Computed values

Within DD-PBE0 on HSE06 geometries, a defect pair of a titanium vacancy defect and an oxygen vacancy defect in rutile O2Ti in #136 (charge -1, spin 1/2, about C1 symmetry, nucleus: Ti with 6 O at 1.75 to 2.14 Å, 1.98 Å from the atom with the most spin) (remark: this charge is never the stable one) is found to have a ⁴⁷Ti isotropic hyperfine coupling constant of 3.76 MHz, a ⁴⁷Ti anisotropic hyperfine coupling b (A∥ = a + 2b) of 0.20 MHz, a C_Q(⁴⁷Ti) of 24.7 MHz and an atomic spin population (Voronoi partitioning) of -0.026 electrons.